Computed values

With mBJ, we obtain for substitutional Si on the N site in AlN (aluminum nitride) (1-in-18 replacement) a total spin magnetic moment of the cell of 1 μ_B and a maximum local spin moment of 0.248 μ_B.
Calculations on a neutral Ge-site vacancy in α-germanium telluride [R3m] (in-plane strain: -1.5% biaxial, plane: (0001), cell size: 32 atoms, μ_Ge at the Ge-rich limit) with r²SCAN (remark: doubtful: it includes the strain energy of another functional's geometry) yield a formation enthalpy of 0.0 eV.
With PBE, we obtain for Sn₄GeC₃ [P4̄3m] a volume of 19 Å3/atom.
Experimentally, SiO2 (amorphous) has an electron affinity of 0.9 eV (300 K, approximate). Calculations on a (001) slab of keatite (silica) (9.1 Å thick) with MS2 yield a CBM depth below vacuum of 4.5 eV.
Calculations on a neutral Mg-site vacancy in MgRuSn₄ [I4/mcm] (24-atom host supercell, chemical potentials taken from the elemental phases) with PBEsol yield a formation enthalpy of 0.8 eV.
With AM05, we obtain for the (11-20) surface of CdSiCS [P3m1] (6.7 Å film) a CBM depth below vacuum of 3.6 eV.
With PBEsol, we obtain for TiNiSi2 [P4/mmm] a DOS near EF (about ±0.4 eV) of 0.505 states/eV per atom.
Calculations on the (010) surface of ZrNb2CN2 [Immm] (4.5 Å film) with r²SCAN yield a WF of 2.8 eV.
Calculations on D03 Fe₃Co with MEAM (force field) yield a compression modulus of 196 GPa.
Calculations on BaSrZr₂O₆ [Pmn2₁] with PBE yield an average distance d_avg from Ba to the 8 nearest atoms of 2.885 Å.
With PBEsol, we obtain for the (100) surface of BaAl4 [I4/mmm] (9.2 Å film) (remark: doubtful) a DOS near EF (about ±0.2 eV) of 0.476 states/eV per atom.
With PBE, we obtain for substitutional P on the N site in HfMoCN [P3m1] (1-in-9 replacement) a DOS near EF (about ±0.4 eV) of 0.379 states/eV per atom.
With PBE, we obtain for substitutional Sn on the Al site (site 2 of 2) in Al₃In [I4/mmm] (1-in-24 replacement) (remark: doubtful: it includes the strain energy of another functional's geometry) a substitution energy E_sub of 0.4 eV.
Calculations on a (100)-oriented InAl₂P₃ surface [I4̄m2] (4.0 Å thick) with PBEsol yield a CBM depth below vacuum of 3.8 eV.
Calculations on I substituting for Cl (site 3 of 3) in Cs5RbCl6 [P-3m1] (1 in 18) with HSE06@PBE yield a theoretical largest Eg near the Fermi energy of 5.484 eV and a theoretical E_gap (HOMO-LUMO) of 5.484 eV.
With PBEsol, we obtain for AlInB₃N₅ [Cm] an average distance d_avg from Al to the 4 nearest atoms of 1.874 Å and an average distance d_avg from In to the 4 nearest atoms of 2.075 Å.